DFT results

formula; symmetry; system; method; remark; result
amorphous In-Ga-Zn oxide (In:Ga:Zn = 3:1:2); -; In atom (bonded to 5 O at 2.06 to 2.37 Å), defect-free, quenched sample 5; LAK on r2SCAN geometries; "such values missed their lab check, which had only other elements; a learned potential made the glass"; ¹¹⁵In NQCC (C_Q) -169 MHz
Mo3NiB3; No. 63; r2SCAN structure, axes a < b < c; HSE06 + Boltzmann transport with a constant mean free path; the same calculation in r2SCAN missed its lab check; "ordinary Hall effect (OHE) coefficient in a weak a-axis magnetic field at 295 K (negative for electrons) -3.73 ×10⁻¹⁰ m³/C; normal Hall coefficient at 295 K (low field along b, negative for n-type conduction) -0.977 ×10⁻¹⁰ m³/C; ordinary Hall coefficient R0 in the low-field limit (T = 295 K, H ∥ c, negative for electrons) -3.21 ×10⁻¹⁰ m³/C; ordinary RH at 295 K (low-field limit, directional average, negative if electron-like) -2.64 ×10⁻¹⁰ m³/C"
amorphous In-Zn oxide (In:Zn = 2:1); -; "In atom (bonded to 5 O; 3.05 Å from the defect) at interstitial H (charge -1; as H on metal; nearest metals Zn at 1.6 Å, In at 2.1 Å, In at 3.1 Å, In at 3.6 Å and Zn at 3.6 Å)"; r2SCAN; "such values missed their lab check, which had only other elements; a learned potential made the glass; usually not the lowest form at this charge"; "¹¹⁵In NQCC (C_Q) 246 MHz; EFG tensor asymmetry 0.20"
clean Ta(110) surface; -; "surface Ta atom (bonded to H and 10 Ta, and to Cl of the adsorbate; 0.1 Å above the adsorbate-free surface's top heavy atom) beside reacted HCl (split into Cl (on Ta) and H (on Ta)), coverage 0.81 per nm²"; r2SCAN ΔSCF on r2SCAN+rVV10 geometries; other products may be lower; "Ta 4f7/2 core-level binding energy relative to EF (calibrated against one experimental peak) 22.18 eV; Ta 4f7/2 BE shift from the substrate signal 0.62 eV; ΔBE_initial(Ta 4f7/2) vs. substrate peak 0.72 eV; final-state relaxation term in BE(Ta 4f7/2) − BE(substrate Ta 4f7/2) -0.10 eV"
bare rutile SnO2(110) with atomic N adsorbed; -; coverage 0.78 per nm², reacted: NO (with O from the surface, on Sn); RPBE-D3//r2SCAN+rVV10; "not checked against measurements; depends on the slab's thickness; other products may be lower"; energy change on reactive adsorption of the gas-phase molecule (negative if exothermic) -2.55 eV
dimerized Si(100) (2×1) with a monolayer of H, one on each dimer atom; -; "O atom (bonded to 2 Si of the surface; accepting an H bond from O) of reacted H2O2 (split into O (on Si) and H2O (with no bond to the surface)), coverage 0.85 per nm²"; PBEsol ΔSCF on r2SCAN+rVV10 geometries; other products may be lower; O 1s core ionization energy (relative to the vacuum level of the surface with no adsorbate, calibrated using one experimental peak) 536.23 eV
wurtzite GaN with 16.7% Ca and 8.33% Nb on the cation sublattice; -; stress-free, one quasi-random Ga36Ca8Nb4N48 cell; r2SCAN; not checked against measurements; "unit-cell edge length a 3.310 Å; cell length c 5.290 Å"
the reaction Ir(Cp)* + H* → Ir* + CpH* on Al/Ir-terminated IrAl(110); -; -; RPBE//rev-vdW-DF2; this method puts whole depositions too far uphill; reaction energy with each species adsorbed separately 1.21 eV
gas-phase reaction TeMe(hmds) → TeMe + hmds; -; hmds: bis(trimethylsilyl)amido; r2SCAN-D4//PBE0-D3(BJ); "not checked against measurements; spin-orbit coupling is treated only roughly"; reaction enthalpy for bond cleavage at 298 K 214.8 kJ mol⁻¹
monoclinic ZrO2, space group P21/c, doped with lead (6.25% of cation sites) and containing 3.12% compensating oxygen vacancies; -; stress-free, one quasi-random Zr30Pb2O62 cell; r2SCAN; -; "mean static k value at fixed strain 21.9; ε_min^S (static, smallest principal value) 18.6; intermediate principal clamped static permittivity ε^S 22.5; largest principal static relative permittivity ε^S 24.7"
unsupported 2-cation-layer (111) slab cleaved from ferroelectric o-Hf0.5Zr0.5O2 (Pca21); -; polar axis c, Hf and Zr in alternate planes, with 4 H2O taken up on each face per 45 Å² cell; PBEsol on r2SCAN+rVV10 geometries; "not checked against measurements; includes the effect of the field from its faces' net charge"; "slab energy in excess of the bulk crystal and free H2O at 0 K, divided by the total area of both surfaces -0.362 J m-2; excess energy over the bulk monoclinic (P21/c) polymorph and free H2O molecules at 0 K -200.8 meV per cation"
unsupported 6-cation-layer (010) slab cleaved from ferroelectric o-ZrO2 (Pca21); -; polar axis c, with 1 NH3 taken up on each face per 27 Å² cell; r2SCAN on r2SCAN+rVV10 geometries; "not checked against measurements; sensitive to the arrangement of H"; absolute electrostatic potential energy difference between the vacuum regions on either side of the slab 0.00 eV
MoF6* dissociation to MoF5* + F* on Si/Mo(110) with 10.7 Si atoms/nm²; -; 1.12 nm² cell; r2SCAN+rVV10//rev-vdW-DF2; "the same calculation in rev-vdW-DF2 missed its lab check on clean surfaces' barriers; the surface itself rearranges; only an estimate, as no saddle converged; further bonds break past the saddle"; "reaction barrier measured from the adsorbed reactant 0.11 eV; apparent activation energy relative to the gas-phase reactant -2.66 eV"
isolated neutral O–Kr diatomic system; -; lowest electronic state found, relative to the separate atoms; scalar-relativistic CCSD(T); not checked against measurements; "interaction energy at a separation of 1.6 Å 1.999 eV; interaction energy at a separation of 1.8 Å 1.362 eV; interaction energy at a separation of 2 Å 1.378 eV; interaction energy at a separation of 2.2 Å 0.681 eV; interaction energy at a separation of 2.4 Å 0.320 eV; interaction energy at a separation of 2.6 Å 0.139 eV"
slab of hexagonal wurtzite GaN(0001) in contact on both sides with the Mo-terminated surface of short-circuited MoN(0001) electrodes; -; 8 cation planes thick, NiAs-type MoN strained to fit the film, single domain, planes counted from the interface that the polarization points away from; r2SCAN+rVV10; "not checked against measurements; an interface reacted"; "out-of-plane polar cation–anion displacement δz in cation plane 7 0.67 Å; out-of-plane polar cation–anion displacement δz in cation plane 8 -1.09 Å"
the aqueous equilibrium [Bi(H2O)8]³⁺ + C6H5O7³⁻ ⇌ [Bi(C6H5O7)(H2O)4] + 4 H2O; -; ligand, in any protonation state: citrate; ωB97M-V/C-PCM//B3LYP-D4 with no outer waters; the same calculation in ωB97M-V/SMD missed its lab check; log stability constant (log₁₀ K) at 25 °C 50.7
Cu3Au-type Pt3Zn; -; -; r2SCAN+rVV10//rev-vdW-DF2; not checked against measurements; heat of formation -0.36 eV atom⁻¹
non-crystalline Al2O3 with 7.2 surface OH groups per square nanometer; -; "reaction MoF6 → MoF5* + F* at a full inhibitor layer of (dimethylamino)trimethylsilane (bound by SiMe3(NMe2) + H* → SiC3H9* + C2H7N; 2.7 per nm²), 1.11 nm² cell, gas at 10 Pa"; transition-state theory on rev-vdW-DF2//r2SCAN+rVV10; "not checked against measurements; one patch of a glass that a learned potential made; the slab has a lower form; with estimated vibrations"; decadic logarithm of the rate coefficient in s⁻¹ for reaction out of the adsorbed state at 400 °C -8.2
α-cristobalite SiO2(101) with single silanols (one OH per surface Si) at 4.9 per nm²; -; reaction O-H* + AlMe2Cl → O-AlMeCl* + CH4 (first ligand exchange), 1.63 nm² cell; transition-state theory on ωB97M-V//r2SCAN+rVV10; r2SCAN+rVV10 missed its lab check on barriers; "log10 of the rate constant in s⁻¹ from the adsorbed state at 100 °C 3.6; log10 of the rate constant in s⁻¹ from the adsorbed state at 200 °C 5.6; log10 of the rate constant in s⁻¹ from the adsorbed state at 300 °C 7.0; log10 of the rate constant in s⁻¹ from the adsorbed state at 400 °C 8.0"
wurtzite GaN with Er on 41.7% of the cation sites; -; stress-free, one quasi-random Ga28Er20N48 cell, uniform polarization reversal through the layered hexagonal structure; r2SCAN+rVV10; "this method missed its lab check; real films switch at far lower fields"; "Ec (intrinsic, max. path slope, forward) 17.4 MV/cm; backward-switching intrinsic Ec, from the steepest gradient of the energy–polarization path 19.9 MV/cm"
InGaZnO4 in the amorphous state; -; "O atom (bonded to 2 In and 2 Zn; 3.19 Å from the defect) at an O vacancy (charge +2; the missing O was bonded to 2 Ga and 1 Zn; nearest metals Ga at 2.3 Å, Zn at 2.6 Å, Ga at 3.0 Å, Ga at 3.4 Å and Zn at 3.4 Å)"; r2SCAN; "such values missed their lab check; a learned potential made the glass"; "electric quadrupole coupling constant C_Q of the O-17 nucleus 1.95 MHz; EFG tensor asymmetry 0.76"
non-crystalline HfO2 with 6.7 surface OH groups per square nanometer; -; "reaction C3H9OSi* + H2O → C3H10OSi + OH* at a full inhibitor layer of (diethylamino)trimethylsilane (bound by SiMe3(NEt2) + H* → SiC3H9* + C4H11N; 2.5 per nm²), 1.19 nm² cell"; rev-vdW-DF2//r2SCAN+rVV10; "r2SCAN+rVV10 missed its lab check on layers' densities and losses; one patch of a glass that a learned potential made"; "activation energy from the adsorbed state 0.90 eV; transition-state energy referenced to the reactants at infinite separation 0.12 eV; reaction energy from the separated reactants to the adsorbed products 0.07 eV; overall energy change of reaction from isolated reactants to isolated products 0.38 eV; energy required to desorb the gaseous product 0.30 eV"
amorphous In-Ga-Zn-O (In:Ga:Zn = 3:2:1); -; O atom (bonded to 2 Ga and 1 Zn at 1.85 to 1.97 Å), defect-free, quenched sample 1; r2SCAN; "such values missed their lab check; a learned potential made the glass"; "electric quadrupole coupling constant C_Q of the O-17 nucleus 3.70 MHz; EFG tensor asymmetry 0.29"
amorphous Ga-Zn-O with Ga:Zn = 5:1; -; "Ga atom (bonded to 5 O; to 4 O without the defect; 2.56 Å from the defect) at interstitial H (charge -1; as a hydroxyl; nearest metals Ga at 2.6 Å, Zn at 2.7 Å, Ga at 3.1 Å, Ga at 3.2 Å and Ga at 3.3 Å)"; LAK on r2SCAN geometries; "such values missed their lab check; a learned potential made the glass; metals trap two of the electrons, and in HSE06 such forms are almost never as stable as charge +1; includes a lasting rearrangement of the glass"; ⁷¹Ga C_Q 8.9 MHz
H atom transfer from adsorbed HN(CH3)2 to the Si-terminated CoSi2(111) surface, leaving CH3NHCH2*; -; -; RPBE//rev-vdW-DF2; -; "reaction barrier measured from the adsorbed reactant 1.40 eV; apparent activation energy relative to the gas-phase reactant 0.94 eV"
HCl···SiH(NH2)3 reactant complex on the gas-phase pathway to H2 + SiCl(NH2)3; -; "singlet; second reactant: a molecular model of a hydride on nitride; surface modeled: silicon nitride"; PW6B95-D3(BJ)//ωB97X-D3(BJ); not checked against measurements; H(298 K) − ΣH(free reactants, 298 K) -30.2 kJ mol⁻¹
clean Cu(100) surface; -; "HfCl4 adsorbed on a full inhibitor layer of aniline (bound by aniline → C6H6N* + ½ H2; 3.9 per nm²), less one molecule per cell,, 1.01 nm² cell"; r2SCAN+rVV10; the inhibitors move aside, over an unknown barrier; "minimum Cl(molecule)–Cu(surface) distance 2.46 Å; shortest distance from the molecule's Hf to an inhibitor's N 2.08 Å; vertical position of the precursor's Hf atom relative to the topmost non-hydrogen atom of the unperturbed layer, positive above -1.5 Å; Q_Bader(adsorbate) -0.16 e"
gas-phase reaction HfF3 → HfF2 + F; -; -; r2SCAN-D4//PBE0-D3(BJ); not checked against measurements; molar reaction enthalpy at 298 K 673.1 kJ mol⁻¹
transition state for gas-phase abstraction from SnCl2 by atomic hydrogen to give SnCl and HCl; -; doublet path; ωB97X-D3(BJ); -; "imaginary frequency magnitude 580 cm-1; additional inter-reactant Sn–H bond distance 1.97 Å; Mayer bond index of the additional Sn–H bond joining the two reactants 0.51; net Hirshfeld charge on the first reactant moiety -0.03 e; net spin population on the first reactant fragment 0.79"
the reaction CH3* → CH2* + H* on Rh(111) precovered with 7.9 CH3 per nm²; -; 1.01 nm² cell; RPBE//rev-vdW-DF2; "the layer rearranges into a higher form than its reference, and a lower one may exist; the search may have missed a lower arrangement of the layer"; "reaction barrier measured from the adsorbed reactant 0.49 eV; reverse activation energy relative to the separately adsorbed products 0.28 eV; transition-state destabilisation relative to the clean surface, both energies referenced to the gas (positive = less stable) 1.05 eV"
ScSi; No. 63; 0.2 at.% excess Si; r2SCAN + dilute-defect thermodynamics; "this method missed its lab check on diffusion in compounds; a lower path may exist"; "Ea,eff(V_Si, ∥b, 300 °C), formation + migration 7.67 eV; Arrhenius activation energy of Db for the Si antisite-vacancy pair at 300 °C, including defect formation and migration 2.45 eV; effective activation energy for divacancy-mediated diffusion along the b axis at 300 °C (formation + migration) 5.48 eV; apparent activation energy for b-axis diffusion at 300 °C, Si interstitial mechanism, formation plus migration 3.65 eV"
isolated neutral Zn–Ru diatomic system; -; lowest electronic state found, spin-unrestricted; scalar-relativistic CCSD(T); unlike r2SCAN's; net unpaired electron count at an internuclear distance of 0.4 Å 0.00